First-principles data

O vacancy near the o-Hf0.5Zr0.5O2(100)/a-SiO2 interface, 0.7 Å into the amorphous SiO2 from interface 2, at a site bonded to 1 Hf + 1 Si / TASK (remark: one site in one model; shallow levels aren't counted; includes a wider rearrangement of the stack; probably a metastable form) / stable charge state with the Fermi level at the VBM of orthorhombic Hf0.5Zr0.5O2 2 e